Calculated properties

compound & space group & system & method & remark & result \\
\hline
β-silicon nitride & - & Ce-on-Si substitution (Ce$_{\mathrm{Si}}$) & DFT-r2SCAN & the spin is unsure & Ce local moment for q = -2 (PAW sphere) 1.40 μ_B \\
a-InGaZnO (In:Ga:Zn = 10:1:1) & - & O atom (bonded to 3 In and 1 Zn; 3.16 Å from the defect) at an O vacancy (charge +2; the missing O was bonded to 2 In and 1 Zn; nearest metals In at 2.4 Å, Zn at 2.5 Å, In at 2.6 Å, In at 3.3 Å and In at 3.6 Å) & LAK on r²SCAN geometries & such values missed their lab check; a learned potential made the glass; the structure isn't a minimum in HSE06; includes a lasting rearrangement of the glass & ¹⁷O QCC (C_Q) -3.74 MHz \\
transition state of the gas-phase ligand exchange PtH(CH3)(cod) + SiH4 → PtH2(cod) + SiH3CH3 & - & singlet path, step 2 of 2; cod: 1,5-cyclooctadiene & ωB97X-D3(BJ) & - & Pt-C internuclear distance for the bond broken in going from reactants to products 2.37 Å; Pt-C Mayer bond order (bond broken by the reaction) 0.31; Si-H internuclear distance for the bond broken in going from reactants to products 2.41 Å; Si-H Mayer bond order (bond broken by the reaction) 0.08; r(Pt–H) for the bond made in the reaction 1.62 Å; Mayer bond index of the Pt-H bond that the reaction creates 0.74 \\
molybdenum monocarbide & P$\bar{6}$m2 & vacancy-mediated Pd diffusion, on the Mo sublattice, in a pair with one Mo vacancy & PBEsol on r²SCAN geometries & not checked against measurements; activation energies built on it missed their lab check & migration barrier within the (001) plane 3.38 eV; upper bound on the barrier to 3D long-range migration, E$_m$ 3.67 eV; highest saddle-point energy for solute jumps, relative to the most stable solute–vacancy pair 3.08 eV \\
interstitial O near the interface of HfO2/SiO2 on Si(110) & - & 2.3 Å into the amorphous HfO2 from interface 3, the second interface of SiO2 with HfO2, bonded to 3 Hf + 1 O at charge 0, bonded to 2 Hf at charge -2 & DFT-HSE06 & one site in one model; one charge is only metastable; not converged with the cell's size; this method missed its lab check; includes rebonding & mass-weighted distortion ΔQ (0/-2) 16.4 amu^½ Å \\
gas-phase dissociation Nb(O)Et3⁻ → Nb(O)Et2 + C2H5⁻ & - & - & ωB97M-V//ωB97X-D3(BJ) & not checked against measurements & D(0 K) 3.62 eV \\
ordered Mg$_{0.125}$Zn$_{0.875}$Se & F$\bar{4}$3m & Sn-on-Se substitution (Sn$_{\mathrm{Se}}$), ordered alloy, 16e site, 4 Zn neighbours at a mean 2.47 Å & r²SCAN with HSE06 band edges & a further charge may be stable & max. stable charge state q 4 e \\
AlN(10$\bar{1}$0) fully covered with Al-NH$_2$ and N-H groups (one NH$_2$ per top Al, one H per top N) & - & Cl atom (in Cl3Ti; bonded to Ti; accepting 2 H bonds from N; one of 2 alike) of the adsorbed product of the step N-H* + TiCl4 → N-TiCl3* + HCl, adsorption density 1.08 nm⁻² & r²SCAN on r²SCAN+rVV10 geometries & the product may have lower forms & ground-state QTAIM charge of Cl -0.72 e; final-state partial charge on Cl from Bader analysis, including the charge of the core hole 0.02 e; Bader electrons gained by the adsorbate upon core-hole creation (overestimates the charge transfer) 0.20; full span of initial-state Cl 2p3/2 XPS shifts within the set of like atoms (highest − lowest) 0.10 eV \\
m-zirconia & - & Au-on-Zr substitution (Au$_{\mathrm{Zr}}$), net magnetization 0 μB (q = -1), 1 μB (q = -2) & DD-r²SCAN & - & total mass-weighted distortion ΔQ (-1/-2) 2.31 amu^½ Å; peak atomic displacement for the -1/-2 charge-state pair 0.17 Å \\
a-InGaZnO (In:Ga:Zn = 4:1:1) & - & O vacancy holding one H (charge +1) & DFT-r2SCAN & not checked against measurements; a learned potential made the glass; without the cell's charged background, about 0.2 eV higher per unit of positive charge; with the core hole its sign may differ; some sites include a lasting rearrangement of the glass & ΔBE(O 1s) (initial state, with defect minus without for the same atoms, mean over O at r ≤ 4 Å from the defect, 21-site average) 0.15 eV; initial-state ΔE$_B$(O 1s) (mean for the defect's O neighbors within 4 Å, referenced to the same atoms in the defect-free cell, lowest of 21 sites) 0.00 eV; initial-state O 1s BE shift (avg. over O within 4 Å of the defect vs. same atoms without it, max. of 21 sites) 0.27 eV \\
Pd in place of one Si atom 4.2 Å below the Si-terminated MnP-type RhSi(011) surface & - & axes b < a < c & rev-vdW-DF2 & this method missed its lab check on pure metals & Pd_Si defect formation energy with chemical potentials from solid Pd and solid Si 3.01 eV \\
amorphous InGaZnO4 & - & reaction In-O + H2S → In-SH + H-O of one molecule with one In-O bond, at one 2.19 Å bond picked as typical, with the attacked In bonded to 6 O, and the leaving O to 4 In at angles of 108°, 112° and 139° to the bond & rev-vdW-DF2 on r²SCAN+rVV10 geometries & the same calculation in r2SCAN+rVV10 missed its lab check on reaction energies; a learned potential made the glass; other bonds change too; the search is unsure in glasses with a metal; the attacked bond doesn't fully break & energy change on reaction, starting from the free gas and the gas-free glass (negative when favoured) 2.46 eV \\
wurtzite AlN with 16.7% Be and 16.7% Ge on the cation sublattice & - & zero stress, single Al$_{32}$Be$_8$Ge$_8$N$_{48}$ SQS, homogeneous polarization switching via the nonpolar h-BN-like phase & HSE06 on r²SCAN+rVV10 geometries & - & computed energy band gap (at the transition state) 3.1 eV \\
CH3CH(CH3)NCHCH3 adsorbed on Ni/Si-terminated NiSi(010) (axes b < a < c) & - & - & detailed balance with unit sticking on rev-vdW-DF2 & this method missed its lab check on binding energies & log10(k$_d$/s⁻¹) for desorption at 200 °C -3.6; log10(k$_d$/s⁻¹) for desorption at 300 °C 0.3; log10(k$_d$/s⁻¹) for desorption at 400 °C 3.1 \\
O adsorbed on free-standing single-layer SnO & - & - & r²SCAN+rVV10 & at one charge the adatom has sunk in, nearly as a split interstitial; such values missed their lab check & transition level ε(0/2-) measured from the VBM 2.29 eV; transition level ε(0/2-) measured down from the CBM 1.13 eV; (0/-2) charge transition level relative to the vacuum level -3.56 eV \\
near-surface diffusion of F away from the bulk in Si/Ti-terminated Ti$_5$Si$_3$(0001) & - & subsurface (up to 2.15 Å deep) → surface, most stable site of each, for the weakest-bound F at 4.2 atoms/nm² (2/cell), others still adsorbed & RPBE on rescaled rev-vdW-DF2 geometries & not checked against measurements; run without spin, though it may be magnetic; the saddle leads to a state with another adatom moved & overall activation energy (no ZPE) 0.52 eV \\
hexagonal La2O3 & P-3m1 & Y on La's site next to a vacancy of O, charge +1, spin 1/2, on the O site with 6 La at a mean 2.73 Å, about Cs symmetry, nucleus: La with 7 O at 2.35 to 2.74 Å, 7.33 Å from the atom with the most spin & r²SCAN on HSE06 geometries & the isotropic part lacks core polarization & ¹³⁹La isotropic hyperfine coupling constant 11.3 MHz; anisotropic HF constant b of ¹³⁹La (defined by A∥ = a + 2b) 0.20 MHz \\
H-terminated Si(100)-(2×1) (one H per dimer atom) & - & band of the scissor of CH2 bonded to C and N (mixed with the antisymmetric deformation of CH3 bonded to C; 3 modes per cell) at the reacting site after the step Si-H* + Hf(NEt2)4 → Si-Hf(NEt2)3* + HNEt2, cell area 1.2 nm² & rev-vdW-DF2 & the product may have lower forms & intensity-weighted mean harmonic frequency 1452 1/cm \\
adsorbate-free Mo (110) facet & - & surface Mo atom (bonded to 10 Mo, and to N and Mo of the adsorbate; 0.1 Å above the adsorbate-free surface's top heavy atom; one of 2 alike) beside intact adsorbed Mo(NMe2)4, adsorption density 0.89 nm⁻² & RPBE ΔSCF on r²SCAN+rVV10 geometries & its lab check passed, but had no case like this; partly dissociated, with a bond stretched by over 18% & Mo 3d5/2 core-level binding energy relative to E$_F$ (calibrated against one experimental peak) 227.83 eV; Mo 3d5/2 binding energy shift relative to the substrate peak -0.07 eV \\
3C-silicon carbide & - & Au-on-Si substitution (Au$_{\mathrm{Si}}$), net magnetization 2 μB (q = -1), 1 μB (q = -2) & HISS & the spin is unsure & total mass-weighted distortion ΔQ (-1/-2) 0.99 amu^½ Å; peak atomic displacement for the -1/-2 charge-state pair 0.05 Å \\
amorphous InGaO_x (In/Ga = 2/1) & - & O atom (bonded to 2 In and 1 Ga; to 2 In and 2 Ga without the defect; 2.13 Å from the defect) at an O vacancy holding one H (charge +1; as H on metal; the missing O was bonded to 3 In and 1 Ga; nearest metals In at 2.2 Å, In at 2.2 Å, In at 2.2 Å, Ga at 2.3 Å and Ga at 4.0 Å) & DFT-r2SCAN & not checked against measurements; a learned potential made the glass; without the cell's charged background, about 0.2 eV higher per unit of positive charge; with the core hole its sign may differ & initial-state ΔBE(O 1s) vs. the O mean in the defect-free film 0.01 eV; initial-state chemical shift of the O 1s XPS binding energy from the same atom's defect-free value -0.08 eV \\
Ca/Nb co-doped tetragonal ZrO$_2$ (P42/nmc) with 6.25% Ca and 12.5% Nb on the cation sites & - & no applied stress, one SQS realization with cell contents Zr$_{26}$Nb$_4$Ca$_2$O$_{64}$ & DFT-r2SCAN & not checked against measurements; the tetragonal cell has distorted in this method & pseudocubic short-axis length 5.094 Å; intermediate pseudocubic lattice constant 5.111 Å; long-axis lattice parameter of the pseudocubic cell 5.308 Å \\
Ag(111) (clean surface) & - & ordered monolayer of the carboxylic acid C12H24O3 (R-COOH → RCOO* + ½ H2, R = 11-hydroxyundecyl), surface density 4.63 molecules per nm², 1 in each cell & optB88-vdW on rev-vdW-DF2 geometries & not checked against measurements; noisy by about 0.05 eV & work function of the bare surface 4.80 eV \\
nitrogen incorporated in place of oxygen in an amorphous Ga-Zn-O network (Ga-to-Zn ratio of 1 to 2) & - & site average (3 sites), 4 Zn around the replaced O & DFT-HSE06 & a learned potential made the glass; not checked against measurements, and a related check on crystals missed; a single hole may be bound too weakly & transition level ε(+/0) measured down from the CBM 1.63 eV; transition level ε(0/-) measured down from the CBM 0.96 eV; transition level ε(+/0) measured from the VBM 1.23 eV; transition level ε(0/-) measured from the VBM 1.91 eV \\